Simulation summary

r²SCAN+rVV10 predicts that NaPbInCl4 (P21/m) has a 3p orbital population per Cl atom (occupied states) of 5.5 and a band center ε_3p − E_VBM of occupied Cl states of -2.24 eV.
DFT-r2SCAN gives BaTl4 (C2/m) a 5p orbital population per Ba atom (occupied states) of 5.9, a centre of gravity of the occupied Ba 5p states with respect to the Fermi energy of -14.51 eV, a 6s orbital population per Tl atom (occupied states) of 1.5, a centre of gravity of the occupied Tl 6s states with respect to the Fermi energy of -6.26 eV, a 6p orbital population per Tl atom (occupied states) of 1.9 and a centre of gravity of the occupied Tl 6p states with respect to the Fermi energy of -2.69 eV.
DFT-r2SCAN gives Ti3Pt4Bi2Sb2 (I-42m) a 3d orbital population per Ti atom (occupied states) of 2.8, a band center ε_3d − E_VBM of occupied Ti states of -2.02 eV, a 5d orbital population per Pt atom (occupied states) of 9.0, a band center ε_5d − E_VBM of occupied Pt states of -4.03 eV, a 6s orbital population per Bi atom (occupied states) of 1.7 and a band center ε_6s − E_VBM of occupied Bi states of -11.35 eV.
r²SCAN+rVV10 gives CsGeAsTe3 (P21/m) a 4s orbital population per As atom (occupied states) of 2.0, a band center ε_4s − E_VBM of occupied As states of -10.34 eV, a 4p orbital population per As atom (occupied states) of 2.9, a band center ε_4p − E_VBM of occupied As states of -4.19 eV, a 5s orbital population per Te atom (occupied states) of 1.8 and a band center ε_5s − E_VBM of occupied Te states of -10.82 eV.
DFT-r2SCAN predicts that LuSn2 (Cmcm) has a 5d orbital population per Lu atom (occupied states) of 2.3, a centre of gravity of the occupied Lu 5d states with respect to the Fermi energy of -2.43 eV, a 4f orbital population per Lu atom (occupied states) of 14, a centre of gravity of the occupied Lu 4f states with respect to the Fermi energy of -5.21 eV, a 5s orbital population per Sn atom (occupied states) of 1.4 and a centre of gravity of the occupied Sn 5s states with respect to the Fermi energy of -7.24 eV.
DFT-r2SCAN predicts that BaMgZn2Ga (Imm2) has a 5p orbital population per Ba atom (occupied states) of 6.0, a centre of gravity of the occupied Ba 5p states with respect to the Fermi energy of -13.47 eV, a 3d orbital population per Zn atom (occupied states) of 10, a centre of gravity of the occupied Zn 3d states with respect to the Fermi energy of -7.19 eV, a 4s orbital population per Ga atom (occupied states) of 1.7 and a centre of gravity of the occupied Ga 4s states with respect to the Fermi energy of -5.93 eV.
DFT-r2SCAN gives AuIrS2 (P2/c) a 5d orbital population per Au atom (occupied states) of 9.6, a band center ε_5d − E_VBM of occupied Au states of -3.75 eV, a 5d orbital population per Ir atom (occupied states) of 7.6, a band center ε_5d − E_VBM of occupied Ir states of -3.19 eV, a 3p orbital population per S atom (occupied states) of 4.4 and a band center ε_3p − E_VBM of occupied S states of -4.93 eV.
r²SCAN+rVV10 predicts that RbK2IBr4 (C2/c) has a 4p orbital population per Rb atom (occupied states) of 6.0, a band center ε_4p − E_VBM of occupied Rb states of -9.77 eV, a 3p orbital population per K atom (occupied states) of 6.0, a band center ε_3p − E_VBM of occupied K states of -12.52 eV, a 5p orbital population per I atom (occupied states) of 4.8 and a band center ε_5p − E_VBM of occupied I states of -1.67 eV.
DFT-r2SCAN predicts that Sc4NS3 (Cmmm) has a 3d orbital population per Sc atom (occupied states) of 1.7, a centre of gravity of the occupied Sc 3d states with respect to the Fermi energy of -3.41 eV, a 2p orbital population per N atom (occupied states) of 4.3, a centre of gravity of the occupied N 2p states with respect to the Fermi energy of -4.41 eV, a 3p orbital population per S atom (occupied states) of 4.8 and a centre of gravity of the occupied S 3p states with respect to the Fermi energy of -5.34 eV.
r²SCAN+rVV10 gives C6H9CdCl2N3S (P-1) a 4d orbital population per Cd atom (occupied states) of 10, a band center ε_4d − E_VBM of occupied Cd states of -6.62 eV, a 2p orbital population per C atom (occupied states) of 2.7, a band center ε_2p − E_VBM of occupied C states of -4.60 eV, a 2p orbital population per N atom (occupied states) of 3.5 and a band center ε_2p − E_VBM of occupied N states of -5.28 eV.
r²SCAN+rVV10 predicts that Rb2ThBr4Cl2 (C2/m) has a 4p orbital population per Rb atom (occupied states) of 6.0, a band center ε_4p − E_VBM of occupied Rb states of -9.13 eV, a 6d orbital population per Th atom (occupied states) of 2.2, a 5f orbital population per Th atom (occupied states) of 0.7, a band center ε_5f − E_VBM of occupied Th states of -0.81 eV and a 4p orbital population per Br atom (occupied states) of 5.4.
r²SCAN+rVV10 gives AgRe4O8F13 (C2) a 4d orbital population per Ag atom (occupied states) of 9.9, a band center ε_4d − E_VBM of occupied Ag states of -0.22 eV, a 5d orbital population per Re atom (occupied states) of 3.7, a band center ε_5d − E_VBM of occupied Re states of -5.76 eV, a 2p orbital population per O atom (occupied states) of 4.4 and a band center ε_2p − E_VBM of occupied O states of -3.14 eV.
DFT-r2SCAN gives Ti8Ir2Ga (C2/m) a 3d orbital population per Ti atom (occupied states) of 2.9, a centre of gravity of the occupied Ti 3d states with respect to the Fermi energy of -1.61 eV, a 5d orbital population per Ir atom (occupied states) of 7.9, a centre of gravity of the occupied Ir 5d states with respect to the Fermi energy of -3.68 eV, a 4s orbital population per Ga atom (occupied states) of 1.2 and a centre of gravity of the occupied Ga 4s states with respect to the Fermi energy of -7.08 eV.
DFT-r2SCAN predicts that BaPdNp2S4 (Cmcm) has a 5p orbital population per Ba atom (occupied states) of 6.0, a band center ε_5p − E_VBM of occupied Ba states of -13.68 eV, a 4d orbital population per Pd atom (occupied states) of 9.3, a band center ε_4d − E_VBM of occupied Pd states of -2.66 eV, a 6d orbital population per Np atom (occupied states) of 2.0 and a 5f orbital population per Np atom (occupied states) of 4.2.
r²SCAN+U+rVV10 predicts that Tl2Co3F8 (C2/m) has a 6s orbital population per Tl atom (occupied states) of 1.9, a band center ε_6s − E_VBM of occupied Tl states of -2.82 eV, a 6p orbital population per Tl atom (occupied states) of 0.4, a band center ε_6p − E_VBM of occupied Tl states of -3.90 eV, a 3d orbital population per Co atom (occupied states) of 7.1 and a band center ε_3d − E_VBM of occupied Co states of -2.40 eV.
DFT-r2SCAN predicts that ScFe6Ge4 (R-3m) has a 3d orbital population per Sc atom (occupied states) of 2.1, a centre of gravity of the occupied Sc 3d states with respect to the Fermi energy of -2.47 eV, a 3d orbital population per Fe atom (occupied states) of 6.8, a centre of gravity of the occupied Fe 3d states with respect to the Fermi energy of -2.98 eV, a 4s orbital population per Ge atom (occupied states) of 1.5 and a centre of gravity of the occupied Ge 4s states with respect to the Fermi energy of -9.65 eV.
DFT-r2SCAN gives Ca2Os2O7 (C2) a 5d orbital population per Os atom (occupied states) of 5.3, a band center ε_5d − E_VBM of occupied Os states of -4.73 eV, a 2p orbital population per O atom (occupied states) of 5.0 and a band center ε_2p − E_VBM of occupied O states of -4.22 eV.
DFT-r2SCAN predicts that BaMgAg2 (Pmmn) has a 5p orbital population per Ba atom (occupied states) of 6.0, a centre of gravity of the occupied Ba 5p states with respect to the Fermi energy of -14.29 eV, a 4d orbital population per Ag atom (occupied states) of 9.9 and a centre of gravity of the occupied Ag 4d states with respect to the Fermi energy of -5.13 eV.
DFT-r2SCAN gives Nb5Cu (P4/mmm) a 4d orbital population per Nb atom (occupied states) of 4.3, a centre of gravity of the occupied Nb 4d states with respect to the Fermi energy of -1.78 eV, a 3d orbital population per Cu atom (occupied states) of 9.6 and a centre of gravity of the occupied Cu 3d states with respect to the Fermi energy of -3.38 eV.
DFT-r2SCAN gives spinel Co3Se4 (Fd-3m) a 3d orbital population per Co atom (occupied states) of 7.7, a band center ε_3d − E_VBM of occupied Co states of -1.91 eV, a 4p orbital population per Se atom (occupied states) of 4.5 and a band center ε_4p − E_VBM of occupied Se states of -3.69 eV.
DFT-r2SCAN gives YRh2B2 (I4/mmm) a 4d orbital population per Y atom (occupied states) of 1.9, a centre of gravity of the occupied Y 4d states with respect to the Fermi energy of -3.16 eV, a 4d orbital population per Rh atom (occupied states) of 8.1, a centre of gravity of the occupied Rh 4d states with respect to the Fermi energy of -3.75 eV, a 2p orbital population per B atom (occupied states) of 2.4 and a centre of gravity of the occupied B 2p states with respect to the Fermi energy of -3.80 eV.
DFT-r2SCAN predicts that Sr3Pb(CO3)4 (R32) has a 2p orbital population per O atom (occupied states) of 4.8 and a band center ε_2p − E_VBM of occupied O states of -3.16 eV.
r²SCAN+rVV10 gives Ge4Te9 (Pca21) a 4s orbital population per Ge atom (occupied states) of 1.4, a band center ε_4s − E_VBM of occupied Ge states of -9.25 eV, a 4p orbital population per Ge atom (occupied states) of 2.5, a 5s orbital population per Te atom (occupied states) of 1.8, a band center ε_5s − E_VBM of occupied Te states of -10.72 eV and a 5p orbital population per Te atom (occupied states) of 4.1.
DFT-r2SCAN gives Na3Ce2ThS6 (C2/m) a 5d orbital population per Ce atom (occupied states) of 1.8, a 4f orbital population per Ce atom (occupied states) of 1.3, a centre of gravity of the occupied Ce 4f states with respect to the Fermi energy of -0.95 eV, a 6d orbital population per Th atom (occupied states) of 2.3, a 5f orbital population per Th atom (occupied states) of 0.6 and a centre of gravity of the occupied Th 5f states with respect to the Fermi energy of -3.75 eV.
r²SCAN+rVV10 predicts that C17H17N3O (P21) has a 2p orbital population per C atom (occupied states) of 2.8, a band center ε_2p − E_VBM of occupied C states of -4.51 eV, a 1s orbital population per H atom (occupied states) of 0.7, a band center ε_1s − E_VBM of occupied H states of -5.04 eV, a 2p orbital population per O atom (occupied states) of 4.4 and a band center ε_2p − E_VBM of occupied O states of -3.77 eV.
DFT-r2SCAN predicts that RhAuSn4 (Pbam) has a 5p orbital population per Sn atom (occupied states) of 2.5 and a centre of gravity of the occupied Sn 5p states with respect to the Fermi energy of -3.55 eV.
DFT-r2SCAN gives Sr2Pd6GaAs (R-3m) a 4s orbital population per As atom (occupied states) of 1.5, a centre of gravity of the occupied As 4s states with respect to the Fermi energy of -12.05 eV, a 4p orbital population per As atom (occupied states) of 3.8 and a centre of gravity of the occupied As 4p states with respect to the Fermi energy of -3.81 eV.
r²SCAN+rVV10 predicts that Ba2BiAlSe5 (Cmc21) has a 5p orbital population per Ba atom (occupied states) of 6.0, a band center ε_5p − E_VBM of occupied Ba states of -12.22 eV, a 6s orbital population per Bi atom (occupied states) of 2.0, a band center ε_6s − E_VBM of occupied Bi states of -9.82 eV, a 6p orbital population per Bi atom (occupied states) of 2.3 and a 3p orbital population per Al atom (occupied states) of 1.7.
DFT-r2SCAN gives Sr2Cu3Zn2 (C2/m) a 3d orbital population per Cu atom (occupied states) of 9.8, a centre of gravity of the occupied Cu 3d states with respect to the Fermi energy of -3.00 eV, a 3d orbital population per Zn atom (occupied states) of 10 and a centre of gravity of the occupied Zn 3d states with respect to the Fermi energy of -7.50 eV.
DFT-r2SCAN gives VCr4Al (P4/mmm) a 3d orbital population per V atom (occupied states) of 3.8, a centre of gravity of the occupied V 3d states with respect to the Fermi energy of -1.53 eV, a 3d orbital population per Cr atom (occupied states) of 5.1, a centre of gravity of the occupied Cr 3d states with respect to the Fermi energy of -1.98 eV, a 3p orbital population per Al atom (occupied states) of 2.4 and a centre of gravity of the occupied Al 3p states with respect to the Fermi energy of -3.26 eV.
r²SCAN+rVV10 predicts that PrBi (P4/mmm) has a 5d orbital population per Pr atom (occupied states) of 2.2, a centre of gravity of the occupied Pr 5d states with respect to the Fermi energy of -1.98 eV, a 6s orbital population per Bi atom (occupied states) of 1.7, a centre of gravity of the occupied Bi 6s states with respect to the Fermi energy of -10.95 eV, a 6p orbital population per Bi atom (occupied states) of 3.5 and a centre of gravity of the occupied Bi 6p states with respect to the Fermi energy of -2.56 eV.
DFT-r2SCAN gives Co25Ni4 (I-43m) a 3d orbital population per Co atom (occupied states) of 7.8, a centre of gravity of the occupied Co 3d states with respect to the Fermi energy of -2.95 eV, a 3d orbital population per Ni atom (occupied states) of 8.8 and a centre of gravity of the occupied Ni 3d states with respect to the Fermi energy of -2.10 eV.